DFT results

formula  system  method  remark  In 3d core-level shift (CLS) averaged over 5 In sites and referenced to the mean In binding energy in the defect-free film [eV]  lowest In 3d binding energy shift among 5 In sites with respect to the In average in the defect-free film [eV]  In 3d chemical shift with respect to the average In 3d binding energy in the defect-free film, highest of 5 sites where that atom is indium [eV]
low-density amorphous InGaZnO4 (5.24 g/cm³)  metal atom (of those within 4 Å) whose 1s level changes most at an O vacancy (charge +2)  LAK ΔSCF on r2SCAN geometries  not checked against measurements; a learned potential made the glass; without the cell's charged background, about 0.2 eV higher per unit of positive charge; some sites aren't minima in HSE06; some sites include a lasting rearrangement of the glass  0.65  0.31  1.17